Computed values

Ca5P8 (C2/m, #12), (001) plane strained biaxially by -1% | HSE06 | average volume per atom: 22.2 Å³/atom
CsKCu2C4 (P4/mmm) | SevenNet-0 (machine-learned potential) | frequency of the lowest Γ-point optical mode (negative values denote imaginary frequencies): 22.33 1/cm
Ni3Pt3Fe (R3m, #160) | EAM (force field) | second-order elastic constant C44: 53.34 GPa | isotropic Poisson ratio (VRH): 0.363 | polycrystalline longitudinal sound velocity: 4.102 km s⁻¹ | transverse elastic wave velocity in the polycrystal: 1.905 km s⁻¹ | Debye temperature derived from elastic moduli: 274.3 K
PtCuGaZn (F-43m) | MACE-MPA-0 (machine-learned potential) | second-order elastic constant C11: 124.2 GPa | second-order elastic constant C12: 139.6 GPa | second-order elastic constant C44: 51.27 GPa
Hg4Cd2S3Se3 (Cm, #8) | HSE12 | calculated band gap: 0.86 eV
InAlGa6As7Sb (Cm, #8), under uniaxial strain of -1.5% in the [001] direction, other dimensions fixed | LAK | calculated band gap: 1.16 eV
Cr2MoGe (Ama2, #40), (010) plane strained biaxially by -1% | MACE-MPA-0 (machine-learned potential) | E(ε) − E(0): 2.972 meV per atom | avg. in-plane stress (+ = tension): -3.684 GPa
carbon diselenide (P4_2/mnm, #136), initial structure: P42/mnm | rVV10 | enthalpy of formation: 0.69 eV per atom
SnPbAl2Rb2 (P4mm, #99), in the Rb2In2PbSn lattice | HSE06 | calculated band gap: 0.00 eV
Sc2GaF9 (P-3m1) | PET-MAD-S 1.6+D3(BJ) (machine-learned potential) | average volume per atom: 15.3 Å³/atom
Ca2LiNaBr6 (R3, #146) | HSE06 | calculated min. direct gap: 5.849 eV
BiSn4In4Sb3 (Pm, #6) | HSE06 (remark: doubtful: it includes the strain energy of another functional's geometry) | total-energy difference E − E(ordered P3m1): 0.451 meV per atom
NbCrBa2O6 (Fm-3m, #225), uniaxial strain ε = -1.6% along [111] | r²SCAN+rVV10 (remark: not the ground state; doubtful) | harmonic mean of the directional hole effective masses: 2.873 mₑ
SnHfS2Se2 (Cm, #8) | r²SCAN+rVV10 | enthalpy of formation: -1.06 eV per atom
RhPdSr6Ba4 (Pmmm, #47) | MACE-MPA-0 (machine-learned potential) | G_H: 7.83 GPa | E_Hill: 19.93 GPa | isotropic Poisson ratio (VRH): 0.273 | polycrystalline longitudinal sound velocity: 2.636 km s⁻¹ | transverse elastic wave velocity in the polycrystal: 1.473 km s⁻¹ | Debye temperature derived from elastic moduli: 133.2 K
Mo5Ti3 (Imm2, #44) | PET-OMAD-S (machine-learned potential) | bulk modulus B: 183 GPa